Computed values

rhombohedral BiAlO3 (space group R3c)
functional: DD-r2SCANH with spin-orbit coupling
calculated electronic band gap: 4.27 eV

RaSeO3 (space group Pm-3m)
functional: r2SCAN+rVV10
ΔE_f: -1.62 eV/atom

LiFeSi (space group Pmmn, No. 59), NSP calculation
functional: DFT-r2SCAN
ΔE_f: -0.02 eV/atom

LiTaO₂ (space group P6₃/mmc, No. 194)
functional: a symmetry test for piezoelectricity
magnitude of the longitudinal piezoelectric coefficient d_33 along c: 0.0 pC/N
highest piezoelectric coupling k² for thickness-longitudinal vibration: 0.0 %
largest d_33 over all crystal orientations: 0.0 pC/N
maximum longitudinal piezoelectric stress coefficient: 0.00 C/m2
maximum e31,f: 0.00 C/m2
g_33,max: 0 mV m/N

Sn2SeS (space group Pmc21)
functional: vdW-DF3-opt2
calculated density: 5.60 g/cc
signed distance to the hull of all other phases (positive above): 6 meV per atom

HfBiH (space group P4/nmm, No. 129)
functional: rev-vdW-DF2
volume: 18.4 Å³ per atom

Ga₂IBr (space group Cm, No. 8)
functional: r2SCAN+D4
volume: 34.6 Å³ per atom

Na₂MnSbCl (space group P4/nmm, No. 129)
functional: r2SCAN+rVV10
remark: or more
electron effective mass in the heaviest direction: 50 m0
largest principal effective mass of holes: 50 m0

Cs₂KNa₃As₂ (space group R3̄m, No. 166), temperature: 300
functional: PET-OMAD, anharmonic (SCPH), at 300 K (on a structure that the potential relaxed and DFT didn't)
V(300 K) from SCPH with an ML potential: 39.67 Å³ per atom

PdBrF (space group P2/c, No. 13)
functional: optB86b-vdW
ΔE_f: -0.73 eV/atom

NeCs₂PdBr₆ (space group Fm3̄m, No. 225), element: Cs
functional: PBEsol, harmonic
lowest q = 0 optical phonon frequency ω calculated with PBEsol (imaginary frequencies given as negative): 28 1/cm
highest Γ-point phonon frequency without LO-TO splitting (PBEsol): 265 1/cm
PBEsol-calculated frequency of the lowest-lying cell-doubling phonon (negative for an unstable mode): 23 1/cm
PBEsol frequency of the most unstable phonon mode (negative, or 0 if no mode is unstable): 0 1/cm
highest phonon frequency calculated with PBEsol: 268 1/cm
PBEsol mean phonon frequency ⟨ω⟩: 99 1/cm

TaC2O4 (space group Cm)
functional: r2SCAN+rVV10
ΔE_f: -1.72 eV/atom

Sb(TeO3)F (space group P21)
functional: r2SCAN+D4
calculated electronic band gap: 3.72 eV

LiAgI2 (space group I-42d)
functional: DFT-r2SCAN
magnetic moment per atom: 0.00 μ_B/atom

Ca₂MgTeO₆ (space group R3̄, No. 148)
functional: DFT-r2SCAN
calculated density: 4.65 g/cc
signed distance to the hull of all other phases (positive above): 21 meV per atom
crystal binding energy relative to isolated atoms: 5.05 eV/atom

Cs₂PbI₂F₂ (space group I4/mmm, No. 139)
functional: DFT-HSE06
calculated minimum direct band gap: 3.84 eV